Q: What does r2SCAN+rVV10 give for I-42d AgInSe2(101) on R-3m RbNdS2(0001)?
A: The work of separation is 0.203 J/m², the shortest distance across is 3.34 Å and the interface dipole is 2.45 eV.

Task: estimate the r2SCAN+rVV10 with HSE06 band edges result for a film of tetragonal zinc indium telluride (001) on tetragonal AlInP₂(001) [zincblende (100)], fit 2.
Answer: valence offset (film less substrate) -0.0309 eV and conduction offset (film less substrate) -0.772 eV

Task: estimate the r2SCAN+rVV10 result for cubic titanium nitride (100)/tetragonal Ca₄As₂O(001).
Answer: shortest distance across 2.52 Å and interface dipole 0.231 eV

Task: estimate the r2SCAN+rVV10 result for cubic protactinium nitride (111)/tetragonal diplatinum silicide (101).
Answer: work of separation 3.83 J/m², shortest distance across 2.68 Å and contact potential -1.79 eV

Task: estimate the r2SCAN result for NiSb2O6 (P42/mnm).
Answer: net moment 0.00 μB/atom

Q: What does r2SCAN+rVV10 give for P4/mmm MnPt(110) on R-3m RbDyO2(10-14) (remark: this method failed a lab check: work of separation)?
A: The work of separation is 1.57 J/m².

Q: What does r2SCAN+rVV10 give for gallium selenide (0001) (P6₃/mmc)/tetragonal scandium phosphate (100)?
A: The work of separation is 0.260 J/m², the shortest distance across is 3.15 Å and the interface dipole is -0.0362 eV.

Task: estimate the r2SCAN+rVV10 with HSE06 band edges result for a film of monoclinic gallium(III) selenide (010) on orthorhombic gold(III) oxide (010).
Answer: valence offset (film less substrate) 0.776 eV and conduction offset (film less substrate) 0.331 eV

Q: What does r2SCAN+rVV10 with HSE06 band edges give for a film of tetragonal magnesium hydride (101) on tetragonal copper indium diselenide (110), fit 2?
A: The valence offset (film less substrate) is -2.00 eV and the conduction offset (film less substrate) is 2.14 eV.

Q: What does HSE06 + SOC give for the junction between Zn₀.₃₁₂₅Cd₀.₆₈₇₅Se and Hg₀.₄₃₇₅Zn₀.₂₅Mg₀.₃₁₂₅S₀.₅Se₀.₅ grown on InP(001)?
A: The electron barrier from the first layer into the second is -0.185 eV, the hole barrier from the first layer into the second is 0.188 eV, the calculated first layer's gap is 1.56 eV and the calculated second layer's gap is 1.56 eV.

Task: estimate the r2SCAN+rVV10 result for Pm-3m NdHg(100) on Ima2 Ba2In2O5(100) (remark: this method failed a lab check: work of separation).
Answer: work of separation 3.10 J/m²

Task: estimate the r2SCAN+rVV10 result for cubic HoRh(110)/cubic zinc sulfide (110).
Answer: shortest distance across 2.39 Å and interface dipole -0.756 eV